With PBE, we obtain for Al2O3 (space group R-3) (remark: doubtful: it includes the strain energy of another functional's geometry) an enthalpy of formation of -2.91 eV per atom. In the lab, Al2O3 (α, R-3c) shows a formation enthalpy of -1675.7 kJ/mol.
Calculations on Sn2Ge2SSe3 (space group Pm) with PW91 (remark: doubtful: it includes the strain energy of another functional's geometry) yield an enthalpy of formation of -0.34 eV per atom.
Calculations on HfMoN2 (space group No. 187) with PBEsol yield an enthalpy of formation of -1.05 eV per atom.
With MACE-MPA-0 (machine-learned potential), we obtain for Sn4S5Te2Se (space group No. 8) an enthalpy of formation of -0.29 eV per atom.
Calculations on Td-WTe2 with PBE+D3(BJ) yield an enthalpy of formation of -0.09 eV per atom. When it is measured, the formation enthalpy is -38 kJ/mol, or -0.131 eV/atom (single crystal, 298.15 K, fluorine combustion calorimetry).
Calculations on Na2LiGaAs2 (space group No. 64) with PBE yield an enthalpy of formation of -0.56 eV per atom.
Calculations on Hf3Ge2 (space group No. 127) with PBEsol yield an enthalpy of formation of -0.78 eV per atom.
With PBE+D3(BJ), we obtain for a sheet of VSnS2Se2 (space group Pm) (1 layer) an enthalpy of formation of -0.45 eV per atom.
With PBE, we obtain for Li2HfWO6 (space group R3) an enthalpy of formation of -2.62 eV per atom.
Calculations on Mg5S4Te (space group No. 119) with PBEsol yield an enthalpy of formation of -1.27 eV per atom.
Calculations on Ta2NbCN2 (space group No. 38) with LDA (remark: doubtful: it includes the strain energy of another functional's geometry) yield an enthalpy of formation of -1.12 eV per atom.
With WC, we obtain for InGa5As3Sb3 (space group No. 8) an enthalpy of formation of -0.19 eV per atom.
With PW91, we obtain for beta-GaN (remark: doubtful: it includes the strain energy of another functional's geometry) an enthalpy of formation of -0.49 eV per atom. Measurements on GaN (P63mc) find a formation enthalpy of -37.7 kcal/mol (standard heat of formation extracted from N2 equilibrium pressure curve, equilibrium N2 pressure).
Calculations on NbSiC2 (space group P3m1) with r2SCAN yield an enthalpy of formation of -0.12 eV per atom.
With PBEsol, we obtain for HfTi3S4O4 (space group No. 65) (remark: doubtful: it includes the strain energy of another functional's geometry) an enthalpy of formation of -2.11 eV per atom.
With PBEsol+D3(BJ), we obtain for LiOH (space group No. 129) an enthalpy of formation of -1.65 eV per atom. As measured, it has a formation enthalpy of -487.23 kJ/mol (298 K).
Calculations on a 2D form of HfZrSSe3 (space group No. 6) (1 monolayer) with PBE+D3(BJ) yield an enthalpy of formation of -1.32 eV per atom.
Calculations on KLiTa2O6 (space group No. 146) with PBE (remark: doubtful: it includes the strain energy of another functional's geometry) yield an enthalpy of formation of -2.60 eV per atom.
Calculations on fluorite-type CoSi2 (space group No. 225) with PBEsol yield an enthalpy of formation of -0.58 eV per atom. In experiments on it, the formation enthalpy is -24.6 kcal/mol (298 K).
With LDA, we obtain for In4TeSeS2 (space group No. 8) (remark: doubtful: it includes the strain energy of another functional's geometry) an enthalpy of formation of -0.47 eV per atom.
Calculations on HfWTe8 (space group P422) with PBEsol (remark: doubtful: it includes the strain energy of another functional's geometry) yield an enthalpy of formation of -0.25 eV per atom.
Calculations on Cu4Bi3SbS8 (space group Pm) with PET-OMAD-S (machine-learned potential) yield an enthalpy of formation of -0.32 eV per atom.
With PBE, we obtain for TaNbN2 (space group No. 44) (remark: doubtful: it includes the strain energy of another functional's geometry) an enthalpy of formation of -1.16 eV per atom.
Calculations on InGaSe2 (space group R3m) with r2SCAN+rVV10 (remark: doubtful: it includes the strain energy of another functional's geometry) yield an enthalpy of formation of -0.63 eV per atom.
With PBEsol, we obtain for Zn3Hg3S4Se2 (space group No. 1) an enthalpy of formation of -0.47 eV per atom.
With PBE, we obtain for Au5CuSn6 (space group No. 164) an enthalpy of formation of -0.17 eV per atom.
Calculations on Pt2GeSi (space group Pmn21) with PBE (remark: doubtful: it includes the strain energy of another functional's geometry) yield an enthalpy of formation of -0.53 eV per atom.
Calculations on In2GaAs3 (space group No. 156) with PET-OMAD-S (machine-learned potential) yield an enthalpy of formation of -0.21 eV per atom.
With r2SCAN, we obtain for Lu3InAl4O12 (space group No. 146) an enthalpy of formation of -3.34 eV per atom.
Calculations on Zr2HfNbO8 (space group I-42m) with SevenNet-0 (machine-learned potential) yield an enthalpy of formation of -3.12 eV per atom.
Calculations on Cs2SnBr3I3 (space group No. 42) with PBE (remark: doubtful: it includes the strain energy of another functional's geometry) yield an enthalpy of formation of -1.17 eV per atom.
Calculations on HfNbMo2Co4Si4 (space group No. 6) with SevenNet-l3i5 (machine-learned potential) yield an enthalpy of formation of -0.70 eV per atom.